First-principles data

Task: estimate the r²SCAN+D3(BJ) result for Rh_Si in CdI2-type SiS₂ (P-3m1) (on 1 of 9 sublattice sites).
Answer: lattice parameter a 3.309 angstrom, unit cell dimension c 5.613 angstrom, mean dopant-site bond length (CN = 6) 2.339 angstrom and relative variation of the volume per atom -2.014 %

Task: estimate the DFT-r2SCAN result for the (100) surface of B19 TiAu (Pmma) (thickness t = 9.2 Å).
Answer: near-Fermi-level density of states (DOS, window half-width ≈ 0.2 eV) 0.818 states/eV per atom, spin polarization near EF 23.55 % and max. atomic spin moment ms 1.222 Bohr magnetons

Task: estimate the MACE-MPA-0 (machine-learned potential) result for neutral Biᵢ in hexagonal Bi (P6₃/mmc) (32-atom simulation cell, with respect to the elemental phases) (remark: doubtful).
Answer: E_f 0.07 eV

Task: estimate the DFT (LDA) result for Sc_Zr (site 1 of 2) in a sheet of Zr₄SnSe₁₀ (with 25% scandium).
Answer: calculated largest gap near EF 0.341 eV and calculated E_gap (HOMO-LUMO) 0.000 eV

Q: What does DFT-r2SCAN give for Ti_Ta in rock-salt TaC (on 1 of 27 sublattice sites)?
A: The substitution energy E_sub is -1.14 eV.

Q: What does DFT-HSE06 give for trigonal Mg₆RhIn₂ (P31m) (remark: doubtful)?
A: The near-Fermi-level density of states (DOS, window half-width ≈ 0.4 eV) is 0.321 states/eV per atom.

Task: estimate the DFT-PBEsol result for neutral Neᵢ in hexagonal Hf₃Ti₂In₃ (P6₃/mcm) (32 atoms/cell).
Answer: near-Fermi-level density of states (DOS, window half-width ≈ 0.4 eV) 1.058 states/eV per atom

Task: estimate the HISS result for the (100) surface of tetragonal Fe₃Pt (I4/mmm) (thickness t = 9.1 Å) (remark: doubtful: the run may have ended in a false, metastable or unconverged electronic or spin state).
Answer: magnetic moment 2.51 μB per atom

Task: estimate the DFT-r2SCAN result for a (001)-cut slab of Ge₃Te₄ (ca. 12 Å thick).
Answer: calculated band-gap energy 0.00 eV

Task: estimate the DFT-r2SCAN result for the (110) surface of monoclinic Ca₃RhSn₃ (C2/m) (thickness t = 8.4 Å).
Answer: surface energy σ 0.87 J/m2

Q: What does DFT-HSE06 give for the (10-11) surface of CoAs2O6 (P-31m) (9.1 Å film) (remark: not the ground state)?
A: The nearest-neighbor distance averaged over all atoms is 1.811 angstrom, the extent of the slab's atomic coordinates along the surface normal is 8.222 angstrom and the smallest interatomic separation is 1.683 angstrom.

Q: What does r²SCAN+D3(BJ)-ATM give for the (001) surface of tetragonal RuIrCu (P4/nmm) (thickness t = 10.8 Å)?
A: The calculated band-gap energy is 0.00 eV.

Q: What does MS-B86bl give for Cd_Al in orthorhombic Y₃AlO₆ (Cmc2₁) (on 1 of 4 sublattice sites) (remark: doubtful: it includes the strain energy of another functional's geometry)?
A: The substitution energy E_sub is 7.12 eV.

Task: estimate the DFT-PBEsol result for tetragonal ScPd₅Ag₂ (I4/mmm).
Answer: elastic tensor component C44 87.39 GPa, Hill-averaged Poisson ratio 0.336, longitudinal sound velocity vl (polycrystalline) 4.754 km/s, shear sound speed (polycrystalline) 2.363 km/s and elastic-constant Debye temperature TD 317.0 K

Task: estimate the DFT-r2SCAN result for Pb_Ga (next to 4 As) in tetragonal Ga₅As₄Sb (I-4) (on 1 of 20 sublattice sites).
Answer: lattice parameter a 9.175 angstrom, unit cell dimension c 5.816 angstrom, mean dopant-site bond length (CN = 4) 2.752 angstrom and relative variation of the volume per atom 2.644 %

Task: estimate the DFT-PBEsol result for Au_Co in cubic TiFeCo₄ (F-43m) (on 1 of 16 sublattice sites) (remark: doubtful).
Answer: near-Fermi-level density of states (DOS, window half-width ≈ 0.4 eV) 1.212 states/eV per atom, spin polarization near EF -57.35 %, net μ_spin per cell 27.76 Bohr magnetons and max. atomic spin moment ms 2.797 Bohr magnetons

Task: estimate the TM result for W_Ti (site 2 of 2) in hexagonal Ti₄SnC₂P (P-6m2) (on 1 of 16 sublattice sites) (remark: doubtful: it includes the strain energy of another functional's geometry).
Answer: substitution energy E_sub 1.41 eV

Q: What does optB88-vdW give for P substituting for Ga in hexagonal InGaO3 (P63/mmc) (1 in 6) (remark: doubtful: it includes the strain energy of another functional's geometry)?
A: The substitution energy E_sub is 2.82 eV.

Q: What does DFT-HSE06 give for NiCu5 (Amm2)?
A: The near-Fermi-level density of states (DOS, window half-width ≈ 0.2 eV) is 0.289 states/eV per atom.

Task: estimate the DFT-HSE06 result for monoclinic Al₅P₃As₂ (Cm).
Answer: calculated band-gap energy 2.12 eV

Task: estimate the DFT-r2SCAN result for rhombohedral Mn₄CrSe₈ (R-3m).
Answer: near-Fermi-level density of states (DOS, window half-width ≈ 0.4 eV) 0.306 states/eV per atom, spin polarization near EF 95.39 % and max. atomic spin moment ms 4.354 Bohr magnetons

Task: estimate the DFT-r2SCAN result for neutral V_Au in rhombohedral Mg₄RhPd₂Au (R-3m) (32 atoms/cell) (remark: doubtful: the result may have an error that comes from the set-up or the analysis).
Answer: mean outward displacement of first-shell atoms from the defect site -0.015 angstrom

Q: What does MACE-MPA-0 (machine-learned potential) give for a neutral Cr vacancy in CrPt (P4/mmm) (32-atom cell, Cr-rich) (remark: not the ground state)?
A: The E_f is 0.89 eV.

Task: estimate the rVV10 result for a two-dimensional (2D) nanosheet of monoclinic MnGeCl₄ (C2/m) (1L).
Answer: heat of formation -1.05 eV per atom

Task: estimate the DFT-r2SCAN result for the (100) surface of tetragonal CoPtNi₂ (I4/mmm) (thickness t = 3.6 Å).
Answer: near-Fermi-level density of states (DOS, window half-width ≈ 0.2 eV) 0.994 states/eV per atom, spin polarization near EF -66.09 % and max. atomic spin moment ms 2.193 Bohr magnetons

Task: estimate the DFT-PBEsol result for the (100) surface of orthorhombic FeCoPt (Imm2) (thickness t = 5.3 Å).
Answer: vacuum work function 4.68 eV

Q: What does AM05 give for tetragonal Ta₅W₃ (P4/mmm)?
A: The near-Fermi-level density of states (DOS, window half-width ≈ 0.4 eV) is 0.909 states/eV per atom.

Task: estimate the DFT-PBEsol result for As_Se in tetragonal K₅CoSeO₂ (P4/mmm) (on 1 of 4 sublattice sites).
Answer: net μ_spin per cell 9 Bohr magnetons and max. atomic spin moment ms 1.778 Bohr magnetons

Task: estimate the SCAN+rVV10 result for Ag substituting for Li (site 1 of 3) in Li3NpO4 (Fmmm) (1 in 12).
Answer: calculated E_gap (HOMO-LUMO) 0.000 eV

Task: estimate the CHGNet 0.3.0 (machine-learned potential) result for trigonal BaOsFeO₆ (P312).
Answer: G_Hill 19.60 GPa, aggregate Young's modulus Y (VRH) 52.98 GPa, elastic tensor component C11 111.7 GPa, elastic tensor component C12 66.93 GPa, elastic tensor component C13 44.38 GPa and elastic tensor component C33 55.21 GPa

Task: estimate the DFT-r2SCAN result for the (11-20) surface of rhombohedral PdPbF₆ (R-3m) (thickness t = 7.3 Å).
Answer: electron affinity 6.93 eV

Q: What does rVV10 give for Br_S (site 4 of 4) in trigonal ZrMoS₄ (P-3m1) (on 1 of 32 sublattice sites)?
A: The substitution energy E_sub is 0.68 eV.